Calculated properties

When Zr4NiCu3 (space group #123) is calculated with DFT-r2SCAN, the average DOS within approximately ±0.2 eV of the Fermi level is 1.211 states/eV per atom. When WMoRu4Ir2 (space group #38) is calculated with MS-PBEl, the average DOS within approximately ±0.2 eV of the Fermi level is 0.600 states/eV per atom.